Nb2ZrC2 (Immm)
functional: DFT-r2SCAN
B0: 204 GPa